Formula	Symmetry	Case	Functional	Remark	Result
Cs2SrF4	I4/mmm, no. 139	-	SevenNet-l3i5 (machine-learned potential)	without LO-TO splitting	highest optical phonon frequency at Γ 330 1/cm
Sr2Cu3O5	Cmmm, no. 65	-1% (010) biaxial strain	DFT-HSE06	-	calculated energy gap 0.00 eV
HfZr2VN4	Cm	+1.5% uniaxial strain along [100]	DFT-PBEsol	-	volume 11.0 Å³/atom
SrMnIn3	Pm-3m	-	PBEsol+DMFT	-	long-time d-shell moment in the paramagnet (maximum over sites) 3.052 μ_B; largest instantaneous d-shell magnetic moment 3.335 μ_B
WReS2Te2	Cm, no. 8	external pressure of 2 GPa	HSE06+D3(BJ)	-	calculated energy gap 0.00 eV
Mn2Ga3	P-3m1	spins ferromagnetic	RPA@PBEsol	doubtful: it includes the strain energy of another functional's geometry	ΔHf -0.12 eV atom⁻¹
Sc3TaSn2	P-3m1, no. 164	-	DFT-PBEsol	-	c33 152.5 GPa; c44 42.64 GPa; ν_VRH 0.310; longitudinal sound speed in the polycrystalline material 4.545 km s⁻¹; shear sound speed (polycrystalline) 2.386 km s⁻¹; θD from the mean sound velocity 290.2 K
Cs2NbVS4	P-6m2, no. 187	-	SevenNet-0 (machine-learned potential)	-	ΔHf -0.92 eV atom⁻¹
CaIrO3-type Al2O3	Cmcm, no. 63	external pressure of 6 GPa	DFT-HSE06	-	largest Al–ligand distance in the first coordination shell 2.022 Å; volumetric strain -2.631 %
Ag6AsPS8	Pm, no. 6	-	DFT (LDA)	doubtful: it includes the strain energy of another functional's geometry	ΔHf -0.17 eV atom⁻¹
SnSeO	P31, no. 144	+1% (0001) biaxial strain	DFT-r2SCAN	-	calculated direct band gap 1.710 eV
AgNbO3	R-3	-	DFT-r2SCAN	-	conduction-band effective mass 1.81 m0
W3Pd2	I4/mmm, no. 139	+1% (110) biaxial strain	PET-OMAD-S (machine-learned potential)	-	E_strained − E_unstrained 0.797 meV atom⁻¹; mean in-plane stress σ∥ (positive = tensile) 0.743 GPa
Mo3Co3Pt2	Pmm2, no. 25	-	DFT-r2SCAN	-	density of states within about 0.2 eV of the Fermi energy 0.809 states/eV per atom; spin polarization ratio near the Fermi energy -25.40 %; maximum local spin moment 2.046 μ_B
HfZr2N	Cmc21, no. 36	-3% (010) biaxial strain	DFT (LDA)	-	density of states within about 0.2 eV of the Fermi energy 0.681 states/eV per atom
EuCu2Si2	I4/mmm, no. 139	external pressure of 16 GPa	DFT-r2SCAN	-	density of states within about 0.2 eV of the Fermi energy 0.870 states/eV per atom; spin polarization ratio near the Fermi energy 69.33 %; maximum local spin moment 6.310 μ_B
Li2CuPS4	I-42m, no. 121	-	DFT-HSE06	-	calculated energy gap 2.96 eV
CuAgBiF8	Cm, no. 8	uniaxial [100] strain of -0.75%	DFT-r2SCAN	-	volume 14.5 Å³/atom
Zr5S4	I4/m, no. 87	external pressure of 10 GPa	DFT-r2SCAN	-	volume 18.8 Å³/atom
Cu2Ag7	P-31m	at 6 GPa	EAM (force field)	-	volume 15.3 Å³/atom
CsNa2Bi	Fm-3m, no. 225	at the lattice parameters of CsNa2Sb	DFT-PBEsol	doubtful: the gap is so narrow that the bands may be inverted	conduction-band effective mass 0.03 m0
In2Si5	R-3m, no. 166	-	DFT (LDA)	doubtful	density of states within about 0.2 eV of the Fermi energy 0.380 states/eV per atom
CrMn2Ir	Fm-3m	-	WC	doubtful: it includes the strain energy of another functional's geometry	ΔHf 0.09 eV atom⁻¹
TlInCuCl2Br2	I4mm, no. 107	-	DFT-HSE06	doubtful: it includes the strain energy of another functional's geometry	relative energy vs. Cmcm ordering -5.059 meV atom⁻¹